Formula; Symmetry; System; Theory; Result
AlInPSb; R3m; neutral point defect Sb_P, 28-atom simulation cell; DFT (PBE); "mean outward shift of the defect site's first shell of neighbours 0.308 Å; largest shift of a host atom 0.319 Å"
GeO4Si; Pc; (010) slab, t_film = 10.2 Å; PBE+D3; computed smallest direct gap 3.653 eV
Au; Fm-3m; (001) surface, 4.2 Å film; DFT (PBEsol); density of states within about 0.2 eV of the Fermi level 0.321 states/eV per atom
TaAl; R-3m; (11-20) surface, 8.8 Å film; DFT (PBE); surface energy 1.9 J/m²